crystal & theory & lg(k_fwd/s⁻¹) at 200 °C & lg(k_fwd/s⁻¹) at 300 °C & lg(k_fwd/s⁻¹) at 400 °C & common logarithm of the reaction probability per molecule striking the surface from the gas at 300 °C \\
\hline
the reaction Al(CH3)2Cl* → Al(CH3)2* + Cl* on Al-terminated γ-TiAl(110) & harmonic transition-state theory on RPBE//rev-vdW-DF2 & 10.4 & 10.8 & 11.1 & -3.3 \\